Computed values

## Cs<sub>2</sub>LiSbS<sub>4</sub> [Fddd, No. 70]
GGA-PBE results
energy of formation: -0.90 eV per atom

## Au<sub>3</sub>SBr [Pmma, No. 51]
r²SCAN+rVV10 results
energy of formation: -0.07 eV per atom

## MnS2 [R-3m]
r²SCAN+rVV10 results
energy of formation: -0.80 eV per atom
experimental value: MnS2 (hauserite, Pa-3): formation enthalpy = -223.8 kJ/mol (298.15 K)

## Na<sub>2</sub>BaMnV<sub>2</sub>O<sub>8</sub> [P-3, No. 147]
r²SCAN results
energy of formation: -2.64 eV per atom

## BeCo4O5 [I-4m2]
r²SCAN+U results
energy of formation: -1.52 eV per atom

## Ag<sub>7</sub>V<sub>2</sub>F<sub>9</sub> [P1, No. 1]
r²SCAN results
energy of formation: -1.81 eV per atom

## Li<sub>6</sub>AlP<sub>3</sub> [Imm2, No. 44]
LAK results
energy of formation: -0.79 eV per atom

## T2-Ta5SiB2 [I4/mcm]
GGA-PBE results
energy of formation: -0.68 eV per atom

## K2CaBi3 [P63/mmc]
GGA-PBE results
energy of formation: -0.51 eV per atom

## LaAuSn [P6<sub>3</sub>mc, No. 186]
GGA-PBEsol results
energy of formation: -0.89 eV per atom

## KNiRuO<sub>4</sub> [P2<sub>1</sub>/m, No. 11]
r²SCAN+U results
energy of formation: -1.41 eV per atom

## KBe<sub>2</sub>H<sub>5</sub> [C2, No. 5]
r²SCAN results
energy of formation: -0.24 eV per atom

## inverse Heusler Fe<sub>2</sub>CoGa
r²SCAN results
energy of formation: -0.12 eV per atom

## Cs<sub>2</sub>ZnMn<sub>2</sub>S<sub>4</sub> [P4<sub>2</sub>/nnm, No. 134]
r²SCAN+rVV10 results
energy of formation: -1.26 eV per atom

## laitakarite (Bi<sub>4</sub>Se<sub>3</sub>)
r²SCAN+rVV10 results
energy of formation: -0.31 eV per atom

## potassium hexafluorotantalate (KTaF<sub>6</sub>) [Fm-3m, No. 225]
HSE results
energy of formation: -3.42 eV per atom